First-principles data

| compound | system | theory | remark | reaction energy per molecule relative to the uncoated surface and gas-phase molecules (negative = favorable) [eV] |
|---|---|---|---|---|
| bare Al(111) | ordered monolayer of the alcohol C8H18O (R-OH → RO* + ½ H2, R = octyl), 4.84 molecules per nm², 1 per cell | BEEF-vdW on rev-vdW-DF2 geometries | not checked against measurements; a thicker slab binds a little more weakly | -1.31 |